DFT results

Within r2SCAN molecular dynamics, the recoil ejection of HfF from the surface of clean amorphous HfO2 after replacing O with 2 F at 10.0 nm⁻² (kick along the outward normal to the group HfF as a whole with ligands that it shared with its neighbours, which has 3 Hf-O, 2 Hf-F and 1 F-Hf bonds to the surface and whose Hf lies 3.39 Å below the highest atom, 1.19 nm² cell at 0 K, one trajectory after a recoil of 18.36 eV, the departing fragment being the kicked atoms with any ligands that hung on them, less any that have broken away) (remark: may be off, as the trajectory didn't conserve energy well; a learned potential made the glass) is found to have a kinetic energy of the departing fragment along the surface normal at t = 330.32 fs of 2.12 eV and a kinetic energy of the departing fragment along the surface normal at t = 363.22 fs of 2.52 eV.
The recoil ejection of ZnCl from the surface of a-InGaZnO4, initially bare, after adding HCl at 7.7 nm⁻² (kick along the outward normal to the group ZnCl as a whole with ligands that it shared with its neighbours, which has 1 Zn-O, 2 Zn-Cl and 1 Cl-Zn bonds to the surface and whose Zn lies 0.91 Å below the highest atom, 1.16 nm² cell at 0 K, one trajectory after a recoil of 5.208 eV, the departing fragment being the kicked atoms with any ligands that hung on them, less any that have broken away) was studied in r2SCAN molecular dynamics (remark: may be off, as the trajectory didn't conserve energy well; a learned potential made the glass), where its kinetic energy of the departing fragment along the surface normal at t = 17.8 fs equals 4.25 eV, its kinetic energy of the departing fragment along the surface normal at t = 35.8 fs equals 3.03 eV, its kinetic energy of the departing fragment along the surface normal at t = 59.8 fs equals 1.85 eV, its kinetic energy of the departing fragment along the surface normal at t = 89.8 fs equals 1.00 eV, its kinetic energy of the departing fragment along the surface normal at t = 130.3 fs equals 0.77 eV and its kinetic energy of the departing fragment along the surface normal at t = 173.8 fs equals 0.56 eV.